First-principles data

Al(OiPr)3 adsorbed on hydroxylated α-Al2O3(0001), with 15.3 bridging OH per nm², coverage 0.73 per nm², intact by rev-vdW-DF2//r2SCAN+rVV10 (remark: not checked against measurements; counts from the monomer, though the vapour can be largely dimers) => adsorption energy (negative if bound) -2.75 eV
Al(N(CH3)2)(Cp)* → Al(Cp)* + N(CH3)2* on Al/Ir-terminated IrAl(110) by harmonic transition-state theory on rev-vdW-DF2 (remark: this method missed its lab check on barriers; the barrier may be far too high, as the path may not begin at the reactant's lowest pose) => log10 k_f(200 °C) in s⁻¹ 0.6, log10 k_f(300 °C) in s⁻¹ 2.8, log10 k_f(400 °C) in s⁻¹ 4.5, lg(k_rev/s⁻¹) at 300 °C, site-normalised, unit coverages 6.5
pair of neutral C and Cl atoms in vacuum, lowest electronic state found, relative to the separate atoms by scalar-relativistic CCSD(T) (remark: not checked against measurements) => two-body interaction energy at 0.8 Å separation 68.05 eV, two-body interaction energy at 0.9 Å separation 37.94 eV, two-body interaction energy at 1 Å separation 19.64 eV, two-body interaction energy at 1.1 Å separation 8.824 eV, two-body interaction energy at 1.2 Å separation 2.567 eV, two-body interaction energy at 1.3 Å separation -0.946 eV
amorphous In-Ga-Zn-O (In:Ga:Zn = 5:1:3), O atom (bonded to 2 In, 1 Ga and 1 Zn; 3.78 Å from the defect) at an O vacancy (charge 0; the missing O was bonded to 3 In and 1 Zn; nearest metals Zn at 1.6 Å, In at 2.0 Å, In at 2.2 Å, In at 2.4 Å and In at 3.6 Å) by HSE06 on r2SCAN geometries (remark: such values missed their lab check; a learned potential made the glass; it may ionize in a larger cell; the sign means little, as η is near 1) => C_Q (e²qQ/h) of ¹⁷O -1.67 MHz
AlN(0001) with 0.75 ML NH2 + 0.25 ML NH3 on the surface Al atoms, reaction N-H* + Ru(EtCp)(NC4H4) → N-Ru(EtCp)* + pyrrole (Ru(EtCp)(NC4H4) = (ethylcyclopentadienyl)(pyrrolyl)ruthenium), 1.00 nm² cell by optB88-vdW//r2SCAN+rVV10 (remark: not checked against measurements; the polar slab has an unscreened field) => ΔE_r for non-interacting reactants going to non-interacting products, with the surface annealed 0.67 eV
elementary step HCHO* + * → HCO* + H* on Ru(10-11) by rev-vdW-DF2 => d_TS(C-H), breaking bond 1.53 Å, magnitude of the imaginary vibrational wavenumber at the saddle point, slab kept rigid 759 cm⁻¹, net Bader charge of the adsorbate at the transition state -0.72 e, zero-point energy contribution to the forward activation barrier -0.09 eV
pyridine adsorbed on Si(110), with one H on each top Si atom, coverage 0.80 per nm², intact by RPBE-D3//r2SCAN+rVV10 (remark: not checked against measurements) => adsorption energy (negative if bound) -0.34 eV
clean (10-10) surface of InN, reaction B(C2H5)3(g) → B(C2H5)2* + C2H5* (dissociative adsorption; B(C2H5)2 goes to the N atom and C2H5 to the In atom) at two bonded surface atoms (bare In and bare N), 1.61 nm² cell by r2SCAN+rVV10 (remark: not checked against measurements) => adsorption energy prior to reaction, negative for binding -1.88 eV, energy of reaction, from isolated reactants to product -2.91 eV
amorphous In-Ga-Zn oxide (In:Ga:Zn = 2:1:2), Zn atom (bonded to 5 O; 3.80 Å from the defect) at interstitial H (charge -1; as H on metal; nearest metals Zn at 1.8 Å, In at 1.8 Å, Zn at 3.0 Å, Ga at 3.0 Å and In at 3.0 Å) by HSE06 on r2SCAN geometries (remark: such values missed their lab check; a learned potential made the glass; usually not the lowest form at this charge; includes a lasting rearrangement of the glass) => C_Q (e²qQ/h) of ⁶⁷Zn 10.6 MHz
Pd2Si (space group P-62m), averaged over orientations, single crystal with fully diffuse surfaces by PBEsol + a Boltzmann size-effect model (remark: not checked against measurements; its bulk resistivity comes from a calculation that missed its lab check) => 295 K resistivity of a square nanowire, 5 nm × 5 nm cross-section 59.9 μΩ-cm, 295 K resistivity of a square nanowire, 10 nm × 10 nm cross-section 39.9 μΩ-cm, 295 K resistivity of a square nanowire, 20 nm × 20 nm cross-section 29.8 μΩ-cm, 295 K resistivity of a square nanowire, 50 nm × 50 nm cross-section 24.0 μΩ-cm
InGaZnO4 (space group P2/m), interstitial O next to interstitial O, Ga and Zn ordered in rows, charge -2, C1 symmetry, atom: the defect's O nearest to O, with 1 O, 1 Ga and 2 Zn as neighbours by r²SCAN (remark: the structure may be metastable in r2SCAN; may depend on the cell's size and k-points) => largest principal self-force constant with all other atoms frozen 26.5 eV/Å², intermediate principal value of the onsite force-constant tensor Φ_ii (all other atoms clamped) 16.6 eV/Å², smallest eigenvalue of the on-site force-constant matrix with all other atoms held fixed 4.95 eV/Å²
dissociation of YHCl2⁻ into YHCl⁻ and Cl in the gas phase by ωB97M-V//ωB97X-D3(BJ) (remark: not checked against measurements) => fragmentation energy at 0 K 5.45 eV
amorphous SiO2 with 4.1 OH per nm², carrying the product of O-H* + Ru(PhEt)(Et-chd) → O-Ru(PhEt)(Et-chd·H)*, reaction Ru(PhEt)(Et-chd·H)* + H2 → RuH(PhEt)(Et-chd·H)* + H* (with that H on an atom that held the fragment), 1.45 nm² cell, gas at 10 Pa by transition-state theory on r2SCAN+rVV10 (remark: not checked against measurements; a by-product's leaving isn't counted; a lower path may exist; a product has no bond to the surface, and might desorb; one patch of a glass that a learned potential made; other bonds change too; the precursor's own reaction is doubtful; the product can fall back, so it assumes a further step that takes 1 s; the saddle may be that of another motion; the slab has a lower form; with estimated vibrations) => log₁₀ of the net reaction rate per surface site (s⁻¹) at 150 °C, side reactions ignored -5.8, log₁₀ of the net reaction rate per surface site (s⁻¹) at 250 °C, side reactions ignored -6.5, log₁₀ of the net reaction rate per surface site (s⁻¹) at 350 °C, side reactions ignored -7.1, log₁₀ of the net reaction rate per surface site (s⁻¹) at 450 °C, side reactions ignored -7.5
monoclinic ZrO2 (space group P21/c), Rh on Zr's site, in its lowest form at each charge by DD-r2SCAN (remark: the supercell may bias an open shell's anisotropy; not checked against measurements) => rate of change of formation energy with (001) in-plane biaxial tensile strain at charge 0 136 meV/%, strain derivative of the defect formation energy under uniaxial tension along [100], charge state 0 0 meV/%
elementary step CC(O)O* + * → CCO* + O* on Cu(111) by r2SCAN+rVV10//rev-vdW-DF2 (remark: not checked against measurements) => surface reaction energy ΔE, each adsorbate in its own cell -1.08 eV
In2O3 (space group Ia-3) with 6.25% of the In atoms replaced by Zr (1.9×10²¹ cm⁻³), periodic array of neutral dopants, site beside 6 O, at the undoped r2SCAN lattice, site symmetry 2, no spin-orbit coupling by HSE06 on r2SCAN geometries (remark: not checked against measurements; another form is close in energy, and other methods may prefer it) => rigid-band E_F − E_CBM of the pure host at equal electron concentration 1.708 eV, rigid-band density of states at the Fermi level of the undoped host at the same electron concentration 2.3e+21 per eV per cm³
an O vacancy in a stack of monoclinic HfO2(010) between W(110) electrodes with 5.6 more O per nm², 4.6 Å from the electrode's outer plane at interface 2, in the monoclinic HfO2, at a site bonded to 3 Hf, 9.4×10¹³ per cm² by HSE06 (remark: one site in one model) => stable charge state for E_F at the electrode Fermi level 1 e, Bader electrons gained by the electrode from the defect 0.41, shortest Hf-Hf distance across the vacancy 3.47 Å
gas-phase encounter complex of MoOF4 and SiCl(OSiH3)3 leading to MoOClF3 and SiF(OSiH3)3, singlet; second reactant: a molecular model of a chloride; surface modeled: silica by PW6B95-D3(BJ)//ωB97X-D3(BJ) (remark: not checked against measurements) => ΔH(298 K) relative to separated reactants -56.4 kJ mol⁻¹
W(110) (clean surface), Cl atom (in ClSi; bonded to Si) of the adsorbed product of the step SiH2Cl2 → SiH2Cl* + Cl*, coverage 0.88 per nm² by PBEsol ΔSCF on r2SCAN+rVV10 geometries (remark: its lab check passed, but had no case like this; the product may have lower forms) => Cl 2p3/2 binding energy (referenced to the Fermi level, calibrated to one measured line) 199.41 eV
SiO2/Si(110), Si dangling bond (backed by three Si, a centre of the Pb family) near the interface, 0.9 Å into the Si from interface 1, total charge 0, reaction: Si• + HF → Si-F + H by r2SCAN+rVV10 (remark: one path at one site in one model; the released atom ends up bonded, not free; not checked against measurements) => activation barrier in the forward direction 1.03 eV, reverse reaction barrier 1.20 eV, reaction energy ΔE_r (E_FS − E_IS) -0.17 eV
gas-phase reaction Ti(NHtBu)(NMe2)3 → Ti(NMe2)3 + NHtBu by CCSD(T)//PBE0-D3(BJ) (remark: not checked against measurements) => bond strength as the dissociation enthalpy at T = 298 K 377.0 kJ mol⁻¹
atomic carbon adsorbed as a layer on Rh(211), 1.07 nm² cell by r2SCAN+rVV10//rev-vdW-DF2 (remark: the surface itself rearranges; at best metastable in rev-vdW-DF2; the slab's lower magnetic state isn't used) => E_f per adsorbate at 15.9 nm⁻² (average, referenced to CH4(g) and H2(g)) 2.14 eV
gaseous Mo(CO)5(OH2) by PBE0-D3(BJ) => molecular dipole 5.75 D, HOMO energy, E_HOMO -6.41 eV, computed frontier orbital energy gap 4.09 eV, zero-point correction 174.3 kJ mol⁻¹, absolute entropy at 298 K (standard state) 513 J/(mol K), wavenumber of the strongest IR-active mode in the harmonic approximation 2060 cm⁻¹
tetragonal (P42/nmc) phase of ZrO2 with cation-site Gd on 3.12% of cation sites and anion-site F on 1.56% of anion sites, stress-free, one quasi-random Zr31GdO63F cell by r2SCAN+rVV10 => mean Gd charge state from Bader partitioning, positive for electron loss 2.23 e, mean Zr charge state from Bader partitioning, positive for electron loss 2.70 e, mean O charge state from Bader partitioning, positive for electron loss -1.35 e, mean F charge state from Bader partitioning, positive for electron loss -0.82 e